Calculated properties

Within PBEsol on HSE06 geometries, a defect pair of N substituting for O and an Y vacancy defect in cubic yttrium(III) oxide (No. 206) (charge +1, spin 1/2, on the Y site with 6 O at a mean 2.28 Å, about C1 symmetry, nucleus: Y with 6 O at 2.16 to 2.80 Å, 3.72 Å from the atom with the most spin) is found to have a spin density integrated over the atom's Voronoi cell of 0.004 electrons.
Within PBEsol ΔSCF on r²SCAN+rVV10 geometries, an F atom (in C5HF6O2; bonded to C, and to Hf of the surface) of reacted hexafluoroacetylacetone (enol) (split into C5HF6O2 (on Hf) and H (on O)) on pristine (1̄11) facet of m-HfO₂ (adsorbate coverage of 0.76 per nm²) (remark: not checked against measurements; other products may be lower) is found to have a core-level F 1s binding-energy shift relative to F bonded to C in gaseous Hhfac, a mean over 3 such atoms of -0.88 eV.
A C atom (bonded to 3 H and Al; one of 2 alike) of intact adsorbed AlMe2Cl on a-Si₃N₄ whose surface holds 4.3 F and 4.3 NH per nm² (adsorbate coverage of 0.86 per nm²) was studied in r²SCAN+rVV10 (remark: one small patch, and a learned potential made the glass; the surface is metastable, as it has a lower form), where its smallest bonded C–H distance equals 1.09 Å, its longest C–H bond length equals 1.10 Å, its length of the C–Al bond equals 1.95 Å and its perpendicular height above the outermost heavy atom of the adsorbate-free substrate equals 2.1 Å.
Within RPBE//rev-vdW-DF2, the reaction HI* → H* + I* on Mo(110) precovered with 2.3 (Cp) per nm² (1.75 nm² cell) (remark: not checked against measurements) is found to have an energy change of the surface reaction, each species adsorbed on its own of -2.45 eV.